Calculated properties

| formula | space group | theory | energy of formation [eV per atom] |
|---|---|---|---|
| indium aluminum phosphide In$_{2}$AlP$_{3}$ | Cc | hybrid DFT (HSE06) | -0.47 |
| thallium indium chloride TlInCl$_{2}$ | P2$_{1}$3 | r2SCAN+rVV10 | -1.08 |
| scandium niobium silicide ScNbSi | I4/mmm | DFT (r2SCAN) | -0.67 |
| Mg2Zn7InSbTeO16 | C2221 | DFT (r2SCAN) | -1.79 |
| TiFeP | Pnma | DFT (r2SCAN) | -0.99 |
| niobium copper silicide NbCu$_{4}$Si$_{2}$ | P4$_{2}$/mnm | DFT (r2SCAN) | -0.22 |
| yttrium copper magnesium sulfide YCuMg$_{3}$S$_{5}$ | C2/m | DFT (r2SCAN) | -1.60 |
| CuNiMn2S4 | I-42m | DFT (r2SCAN) | -0.73 |